Simulation summary

* GeWO5 in I4mm, no. 107: PET-MAD-S 1.6 (machine-learned potential) volume per atom 16 Å^3/atom
* SnGe2Si3N8 in Pm, no. 6, -3% [100] uniaxial strain: HSE06@PBE calculated E_g (direct) 4.107 eV